Calculations on BaCuAs(10-11) surface (P63/mmc, hexagonal) with r2SCAN yield a surface formation energy of 0.69 J/m2.